Calculated properties

Task: estimate the hybrid DFT (HSE06) result for an orthorhombic MoTa₅(010) slab (space group #65) (13.8 Å slab).
Answer: computed band gap 0.00 eV